Computed values

r2SCAN+U+rVV10 run on CrAmI6 in #12 finished: E_form = -0.9 eV atom⁻¹
r2SCAN+U run on BiCuCr2O8 in #119 finished: average atomic basin volume of bismuth from Bader analysis = 15.6 Å^3, average atomic basin volume of copper from Bader analysis = 11.7 Å^3, average atomic basin volume of chromium from Bader analysis = 7.1 Å^3, average atomic basin volume of oxygen from Bader analysis = 14.5 Å^3
r2SCAN+rVV10 run on CsLi2Br3 in #71 finished: absolute value of the nuclear quadrupole coupling constant of lithium = 0.033 MHz, highest-frequency Li NQR line = 0.018 MHz
DFT (r2SCAN) run on PbHoCuSe3 in #62 (remark: 4f levels left out) finished: rate of change of the band gap with pressure = -8.5 meV/GPa, calculated hydrostatic deformation potential of the gap (dE_g/dlnV) = 0.45 eV, calculated slope of the minimum direct gap vs. ln(V/V0) = -0.67 eV, bulk modulus = 52.9 GPa
DFT (r2SCAN) run on ScZrNiIr in #216 finished: interband part of Im ε(ω) at a photon energy of 3 eV = 11, interband part of Im ε(ω) at a photon energy of 5 eV = 11
DFT (r2SCAN) run on Ca2RhIr3As4 in P-4m2, 193Ir Mössbauer spectrum finished: mean IS (vs. metallic Ir) = -0.10 mm/s
DFT (r2SCAN) run on Sr2Ni2Au in Immm finished: intensity reflection coefficient at 450 nm = 50 %, intensity reflection coefficient at 550 nm = 49 %, intensity reflection coefficient at 633 nm = 51 %, intensity reflection coefficient at 650 nm = 51 %
DFT (r2SCAN) run on NaLi6BiO6 in R-3m finished: E_form = -1.8 eV atom⁻¹
DFT (r2SCAN) run on SnRuIrO6 in P42nm finished: E_form = -1.3 eV atom⁻¹
DFT (r2SCAN) run on Li4PaHf3S8 in R-3m finished: protactinium 6d density of states at the Fermi energy per eV per protactinium atom = 0.29, protactinium 5f density of states at the Fermi energy per eV per protactinium atom = 1.09, hafnium 5d density of states at the Fermi energy per eV per hafnium atom = 0.79, sulfur 3p density of states at the Fermi energy per eV per sulfur atom = 0.072
hybrid DFT (HSE06) run on Ba3CaSn2O9 in #164 finished: calculated single-spin-channel band gap = 4.87 eV
DFT (r2SCAN) run on PaF4 in #114 finished: valence-band hole effective mass within the ab plane = 6.3 m₀, mh* along c = 3.4 m₀
r2SCAN+rVV10 run on CaGa2Se4 in #66 finished: effective mass of electrons = 0.38 m₀
DFT (r2SCAN) run on BaCu3As3 in #223 finished: compression modulus = 74 GPa
r2SCAN+rVV10 run on Bi2TeSeCl2 in #156 finished: effective mass of conduction electrons within the a–b plane = 0.27 m₀, me* along c = 8.9 m₀
DFT (r2SCAN) run on Cu2ZrTeSe2 in #12 finished: compression modulus = 42 GPa